DFT results

formula	case	functional	remark	result
W(110), with half a layer of O in threefold hollows (2×1)	O atom (in O2Ru; bonded to Ru, and to 3 W of the surface) of reacted RuO4 (split into O2Ru (on W) and 2 × O (on W)), coverage 0.88 per nm²	RPBE ΔSCF on r2SCAN+rVV10 geometries	not checked against measurements; other products may be lower	O 1s binding energy shift relative to O bonded to Ru in gas-phase RuO4 (work function of the adsorbate-free surface added) -3.57 eV
m-HfO2(001)/a-SiO2 heterostructure	O atom (bonded to 1 H at 0.96 Å, 1 Si at 1.67 Å and 1 Hf at 2.43 Å; bonded to the added H; 1.0 Å into the amorphous SiO2 from the interface) at interstitial H (charge +1; 1.3 Å into the amorphous SiO2 from the interface) in a stack	PBEsol ΔSCF on HSE06 geometries	atoms' shifts narrowly missed their lab check; one small model of the interface	O 1s core-level shift relative to the same atom in the defect-free structure 3.16 eV; O 1s initial-state shift referenced to the same atom without the defect 2.31 eV; final-state relaxation contribution to the O 1s BE shift vs. the same atom with no defect 0.85 eV
amorphous GaZnO_x (Ga/Zn = 5/1)	O atom (neighbours Ga at 1.82 Å (which has 4 O), Ga at 1.84 Å (3 O), Ga at 1.88 Å (5 O); 2.59 Å from the defect) at an O vacancy holding two H (charge 0; as two H on metals; the missing O was bonded to 3 Ga; nearest metals Ga at 1.7 Å, Ga at 1.9 Å, Ga at 2.3 Å, Ga at 3.3 Å and Ga at 3.4 Å)	r2SCAN ΔSCF	not checked against measurements; a learned potential made the glass	O 1s XPS binding energy shift vs. the mean over O atoms in the defect-free film 0.04 eV
surface-fluorinated monoclinic HfO2(001) bearing 7.6 bridging fluorine atoms per square nanometer	O atom (bonded to H and C; donating an H bond to O) of intact adsorbed HCOOH, θ = 0.95 nm⁻²	r2SCAN ΔSCF on r2SCAN+rVV10 geometries	not checked against measurements; one of several forms of this termination; the surface is metastable, as it has a lower form	binding-energy shift ΔEb of the O 1s photoemission peak, taking O attached to both H and C in gas-phase HCOOH as zero -1.42 eV; initial-state part of the O 1s BE shift, referenced to O bonded to H and C in gaseous HCOOH 0.37 eV; ΔEFS(O 1s) relative to O bonded to H and C in gas-phase HCOOH -1.79 eV
nitrided SiO2 on Si0.75Ge0.25(110) pseudomorphically strained to Si	O atom (bonded to 2 Si at 1.61 to 1.64 Å with an angle of 159°; 3.1 Å from the defect's centre; 0.7 Å into the amorphous SiO2 from the interface) at a Si dangling bond (backed by two Si and one Ge) (charge 0; spin moment 1 μB; 0.7 Å into the Si0.75Ge0.25 from the interface) in a stack	r2SCAN ΔSCF on HSE06 geometries	atoms' shifts narrowly missed their lab check; one small model of the interface; the mean of any spin-split line	O 1s chemical shift from the average binding energy in the bulk-like region of the amorphous SiO2 in the absence of the defect -0.94 eV
amorphous InZnO_x (In/Zn = 1/2)	O atom (neighbours Zn at 1.91 Å (which has 4 O), In at 2.09 Å (5 O), In at 2.21 Å (5 O), In at 2.46 Å (5 O); 2.91 Å from the defect) at an O vacancy holding one H (charge +1; as H on metal; the missing O was bonded to 3 In and 2 Zn; nearest metals Zn at 1.9 Å, In at 2.1 Å, In at 2.5 Å, In at 2.7 Å and Zn at 2.7 Å)	HSE06 ΔSCF on r2SCAN geometries	not checked against measurements; a learned potential made the glass; without the cell's charged background, about 0.2 eV higher per unit of positive charge	O 1s XPS binding energy shift vs. the mean over O atoms in the defect-free film 0.12 eV
Ru(0001)/amorphous SiO2/Ru(0001) with an excess of 1.1 O atoms nm⁻²	O atom (bonded to 1 Si at 1.57 Å and 1 La at 2.19 Å with an angle of 148°; bonded to the added La; 3.7 Å into the amorphous SiO2 from the electrode's outer plane) at La on Si's site (2.8 Å into the amorphous SiO2 from the electrode's outer plane) in a stack	PBEsol ΔSCF on r2SCAN geometries	atoms' shifts narrowly missed their lab check; one small model of the interface; the shift's zero is unsure by a few tenths of an eV	EB(O 1s) − ⟨EB⟩(O 1s in defect-free amorphous SiO2, 3–5.5 Å from the metal) -1.95 eV; initial-state component of the O 1s CLS vs. the mean line in defect-free a-SiO2 at 3–5.5 Å from the metal -1.54 eV; final-state (screening) contribution to the O 1s binding-energy shift with respect to the mean peak position 3–5.5 Å from the metal in amorphous SiO2 without the defect -0.41 eV
amorphous SiO2 on an amorphous InGaZnO4 substrate	O atom (bonded to 1 Ga at 1.92 Å, 2 Zn at 2.09 to 2.12 Å and 1 In at 2.17 Å; 2.8 Å from the defect's centre; 4.4 Å into the amorphous InGaZnO4 from the interface) at an O vacancy (charge 0; 2.2 Å into the amorphous InGaZnO4 from the interface) in a stack	PBEsol ΔSCF on HSE06 geometries	atoms' shifts narrowly missed their lab check; one small model of the interface	O 1s core-level shift relative to the same atom in the defect-free structure -0.10 eV; O 1s initial-state shift referenced to the same atom without the defect 0.09 eV; final-state relaxation contribution to the O 1s BE shift vs. the same atom with no defect -0.19 eV
adsorbate-free Ir (111) facet	O atom (bonded to C; one of 3 alike) of intact adsorbed Co(CO)3(NO), θ = 0.98 nm⁻²	RPBE ΔSCF on r2SCAN+rVV10 geometries	not checked against measurements; at best metastable, as a reacted form is lower	O 1s binding energy shift relative to O bonded to C in gas-phase Co(CO)3(NO) (work function of the adsorbate-free surface added) -3.24 eV
amorphous GaZnO_x (Ga/Zn = 1/2)	O atom (neighbours Ga at 1.87 Å (which has 4 O), Zn at 1.89 Å (3 O), Zn at 1.92 Å (3 O); 2.69 Å from the defect) at an O vacancy holding one H (charge +1; as H on metal; the missing O was bonded to 1 Ga and 2 Zn; nearest metals Ga at 1.8 Å, Zn at 1.9 Å, Zn at 2.4 Å, Zn at 3.3 Å and Zn at 3.4 Å)	r2SCAN ΔSCF	not checked against measurements; a learned potential made the glass; without the cell's charged background, about 0.2 eV higher per unit of positive charge	O 1s XPS binding energy shift vs. the mean over O atoms in the defect-free film 0.14 eV
amorphous InZnO_x (In/Zn = 2/1)	O atom (neighbours Zn at 1.92 Å (which has 3 O), Zn at 1.98 Å (4 O), In at 2.11 Å (5 O), In at 2.57 Å (5 O); 2.47 Å from the defect) at interstitial H (charge -1; as H on metal; nearest metals In at 1.7 Å, Zn at 1.8 Å, In at 2.1 Å, In at 3.3 Å and In at 3.4 Å)	HSE06 ΔSCF on r2SCAN geometries	not checked against measurements; a learned potential made the glass; usually not the lowest form at this charge; without the cell's charged background, about 0.2 eV higher per unit of positive charge	O 1s XPS binding energy shift vs. the mean over O atoms in the defect-free film -0.25 eV
amorphous 5:1:6 indium-gallium-zinc oxide	O atom (of a hydroxyl; neighbours In at 2.17 Å (which has 5 O), Zn at 2.25 Å (5 O), In at 2.37 Å (5 O); H at 0.973 Å; 0.97 Å from the defect) at an O vacancy holding two H (charge +2; as one H on metal and a hydroxyl; the missing O was bonded to 1 In and 2 Zn; nearest metals Zn at 1.9 Å, Zn at 2.0 Å, In at 2.2 Å, Zn at 2.7 Å and Zn at 3.1 Å)	LAK ΔSCF on r2SCAN geometries	a learned potential made the glass; without the cell's charged background, about 0.2 eV higher per unit of positive charge	O 1s XPS binding energy shift vs. the mean over O atoms in the defect-free film 1.49 eV
amorphous InGaZnO4 (cooled at 3 K/ps)	O atom (of a hydroxyl; neighbours Ga at 1.95 Å (which has 5 O), In at 2.12 Å (6 O); H at 0.982 Å; 0.98 Å from the defect) at interstitial H (charge +1; as a hydroxyl; nearest metals Ga at 2.3 Å, Ga at 2.6 Å, In at 2.8 Å, Zn at 2.9 Å and In at 3.0 Å)	HSE06 ΔSCF on r2SCAN geometries	a learned potential made the glass; includes a lasting rearrangement of the glass; without the cell's charged background, about 0.2 eV higher per unit of positive charge	O 1s XPS binding energy shift vs. the mean over O atoms in the defect-free film 0.76 eV
amorphous SiO2 (OSiMe3: 2.1 nm⁻², OH: 2.1 nm⁻²)	O atom (in C4H8O; bonded to C, and to Si of the surface) of reacted butanal (turned into C5H11O (with CH3 from the slab, on Si)), θ = 0.69 nm⁻²	PBEsol ΔSCF on r2SCAN+rVV10 geometries	not checked against measurements; one small patch, and a learned potential made the glass; the surface is metastable, as it has a lower form; other products may be lower	core-level O 1s binding-energy shift (relative to O bonded to C in gaseous butanal) -1.68 eV
amorphous Ga-Zn oxide (Ga:Zn = 1:5)	O atom (neighbours Ga at 1.89 Å (which has 4 O), Zn at 1.92 Å (3 O), Zn at 2.15 Å (4 O), Zn at 2.25 Å (5 O)), defect-free, quenched sample 3	LAK ΔSCF on r2SCAN geometries	not checked against measurements; a learned potential made the glass	O 1s XPS binding energy shift vs. the mean over O atoms in the defect-free film 0.59 eV
amorphous In-Ga oxide (In:Ga = 1:5)	O atom (neighbours Ga at 1.83 Å (which has 4 O), Ga at 1.97 Å (5 O), In at 2.07 Å (4 O); 2.43 Å from the defect) at an O vacancy holding one H (charge +1; as H on metal; the missing O was bonded to 1 In and 2 Ga; nearest metals Ga at 1.7 Å, In at 2.2 Å, Ga at 2.8 Å, Ga at 3.0 Å and Ga at 3.3 Å)	r2SCAN ΔSCF	not checked against measurements; a learned potential made the glass; includes a lasting rearrangement of the glass; without the cell's charged background, about 0.2 eV higher per unit of positive charge	O 1s XPS binding energy shift vs. the mean over O atoms in the defect-free film 0.44 eV